Calculated properties

| compound | symmetry | theory | remark | Pugh ratio (K/G) | P-wave velocity VP [km s⁻¹] | shear sound velocity [km s⁻¹] | mean sound velocity vm [km s⁻¹] | characteristic Debye temperature Θ [K] | minimum lattice contribution to the thermal conductivity [W/(m·K)] |
|---|---|---|---|---|---|---|---|---|---|
| Y2Rh2Zn | No. 71 | r²SCAN | metallic, and in good metals electrons carry most of the heat | 3.18 | 4.61 | 2.17 | 2.44 | 269 | 0.68 |
| Sc6ZrSn | No. 123 | r²SCAN | metallic, and in good metals electrons carry most of the heat | 2.15 | 4.94 | 2.65 | 2.96 | 306 | 0.69 |
| aluminum monoselenide | No. 160 | r2SCAN+rVV10 | - | 1.62 | 3.99 | 2.32 | 2.57 | 262 | 0.56 |
| Ca2Zn3AlGe4 | No. 115 | r²SCAN | metallic, and in good metals electrons carry most of the heat | 2.50 | 4.53 | 2.32 | 2.60 | 287 | 0.70 |
| Ba6IrPt | R-3 | r²SCAN | metallic, and in good metals electrons carry most of the heat | 1.77 | 2.25 | 1.28 | 1.42 | 116 | 0.20 |
| Sr2LaSnO | P4/mmm | r2SCAN+rVV10 | metallic, and in good metals electrons carry most of the heat | 1.50 | 4.44 | 2.64 | 2.92 | 293 | 0.61 |
| C10H15CaNO9P2 | No. 2 | r2SCAN+rVV10 | - | 2.53 | 5.04 | 2.56 | 2.87 | 401 | 1.2 |
| Sr2LaNi4Ga2 | No. 12 | r²SCAN | metallic, and in good metals electrons carry most of the heat | 2.35 | 3.64 | 1.90 | 2.12 | 231 | 0.55 |